DFT results

Q: What does DFT (r2SCAN) give for Mg5MoRh6 [Immm]?
A: The imaginary part of the dielectric constant due to interband transitions at 3 eV is 16 and the imaginary part of the dielectric constant due to interband transitions at 5 eV is 6.4.